At the GGA-PBEsol level, SiGe (P3m1) shows a volume of 21.5 Å³/atom.